Calculated properties

PtCo3Si4 (R3, #146) was studied in GFN1-xTB (tight binding), where its G_Hill equals 49.85 GPa, its aggregate Young's modulus Y (VRH) equals 134.2 GPa, its C11 equals 221.8 GPa, its C12 equals 123.9 GPa, its C13 equals 110.4 GPa and its C33 equals 186.4 GPa.
Within EAM (force field), Fe5Co6Pt2Ni (P4mm, #99) is found to have a G_Hill of 71.30 GPa, an aggregate Young's modulus Y (VRH) of 191.9 GPa, a C11 of 245.2 GPa, a C12 of 193.8 GPa, a C13 of 184.4 GPa and a C33 of 248.3 GPa.
Within PET-MAD-S 1.6 (machine-learned potential), Na4BaS2Cl2 (P4/mmm, #123) is found to have a G_Hill of 8.99 GPa, an aggregate Young's modulus Y (VRH) of 23.86 GPa, a C11 of 38.19 GPa, a C12 of 16.56 GPa, a C13 of 15.17 GPa and a C33 of 36.51 GPa.
Within GFN1-xTB (tight binding), GeSi3 (P2/m, #10) is found to have a G_Hill of 42.51 GPa, an aggregate Young's modulus Y (VRH) of 108.7 GPa, a Poisson's ratio (Voigt–Reuss–Hill average) of 0.278, a Vickers hardness predicted by an empirical model of 6.419 GPa, a longitudinal wave velocity of the polycrystalline aggregate of 6.917 km/s and a transverse wave speed cT in a polycrystalline solid of 3.834 km/s.
Within PET-OMat-S (machine-learned potential), Li2ScTiRh4 (R-3m, #166) is found to have a G_Hill of 52.26 GPa, an aggregate Young's modulus Y (VRH) of 138.6 GPa, a C11 of 202.4 GPa, a C12 of 97.94 GPa, a C13 of 96.26 GPa and a C33 of 205.7 GPa.
Within MACE-MPA-0 (machine-learned potential), NiAuSn8 (C222, #21) is found to have a G_Hill of 13.43 GPa, an aggregate Young's modulus Y (VRH) of 37.17 GPa, a Poisson's ratio (Voigt–Reuss–Hill average) of 0.384, a longitudinal wave velocity of the polycrystalline aggregate of 2.970 km/s, a transverse wave speed cT in a polycrystalline solid of 1.288 km/s and a θD from elastic constants of 148.7 K.
Within optB88-vdW, Al2TeSe (R3m, #160) is found to have a G_Hill of 19.95 GPa, an aggregate Young's modulus Y (VRH) of 49.84 GPa, a C11 of 80.93 GPa, a C12 of 23.52 GPa and a C13 of 15.03 GPa.
AgCu2Co (P-6m2, #187) was studied in EAM (force field), where its G_Hill equals 30.89 GPa, its aggregate Young's modulus Y (VRH) equals 85.41 GPa, its C11 equals 165.8 GPa, its C12 equals 112.1 GPa, its C13 equals 84.77 GPa and its C33 equals 194.4 GPa.
VNBr (Cmmm, #65) was studied in PET-OMat-S (machine-learned potential), where its G_Hill equals 57.25 GPa and its aggregate Young's modulus Y (VRH) equals 145.9 GPa.
Within GFN1-xTB (tight binding), alpha-Ge (P = 1.5 GPa) is found to have a G_Hill of 35.29 GPa, an aggregate Young's modulus Y (VRH) of 91.96 GPa, a C11 of 114.0 GPa, a C12 of 59.57 GPa, a C44 of 41.99 GPa and a Poisson's ratio (Voigt–Reuss–Hill average) of 0.303. Experimentally, Ge (Fd-3m) at ambient pressure has a shear modulus of 56.4 GPa (isotropic-solid value), a Young's modulus of 133 GPa (polycrystal, 298 K) and a C11 of 131.5 GPa (298 K). Experimentally, Ge (cubic, Fd-3m) at ambient pressure has a C12 of 48 GPa (single crystal, 298 K). Experimentally, Ge (diamond structure, Fd-3m) at ambient pressure has a C44 of 67.3 GPa (elastic wave velocity). Experimentally, Ge (diamond, Fd-3m) at ambient pressure has a Poisson's ratio of 0.26 (300 K).
Within PET-MAD-S 1.6 (machine-learned potential), wurtzite MgO is found to have a G_Hill of 44.00 GPa, an aggregate Young's modulus Y (VRH) of 117.0 GPa, a C11 of 196.3 GPa, a C12 of 100.8 GPa, a C13 of 97.53 GPa and a C33 of 109.9 GPa. In the lab, MgO (cubic, Fm-3m) shows a Young's modulus of 320 GPa. In the lab, MgO (periclase, Fm-3m) shows a shear modulus of 130.8 GPa (single crystal, 298 K, Hill average from single-crystal moduli).
Within PBEsol, CaCdAsI (Pmm2, #25) is found to have a G_Hill of 3.82 GPa and an aggregate Young's modulus Y (VRH) of 10.90 GPa.
Li6O2ClBr (P4/mmm, #123) was studied in MACE-MPA-0 (machine-learned potential), where its G_Hill equals 39.81 GPa, its aggregate Young's modulus Y (VRH) equals 96.99 GPa, its C11 equals 99.30 GPa, its C12 equals 37.42 GPa, its C13 equals 36.25 GPa and its C33 equals 97.63 GPa.
Within PET-OMat-S (machine-learned potential), WNiP2 (P-3m1, #164) is found to have a G_Hill of 96.30 GPa, an aggregate Young's modulus Y (VRH) of 246.2 GPa, a C11 of 280.3 GPa, a C12 of 129.8 GPa, a C13 of 135.3 GPa and a C33 of 308.0 GPa.
Mn5S4Se (Cm, #8) was studied in MACE-MPA-0 (machine-learned potential), where its G_Hill equals 9.41 GPa, its aggregate Young's modulus Y (VRH) equals 25.67 GPa, its Poisson's ratio (Voigt–Reuss–Hill average) equals 0.364, its longitudinal wave velocity of the polycrystalline aggregate equals 3.595 km/s, its transverse wave speed cT in a polycrystalline solid equals 1.664 km/s and its θD from elastic constants equals 194.7 K.
Hf2ZrCN2 (I4/mmm, #139) was studied in MACE-MPA-0 (machine-learned potential), where its G_Hill equals 165.9 GPa, its aggregate Young's modulus Y (VRH) equals 414.3 GPa, its C11 equals 484.4 GPa, its C12 equals 173.2 GPa, its C13 equals 153.6 GPa and its C33 equals 547.5 GPa.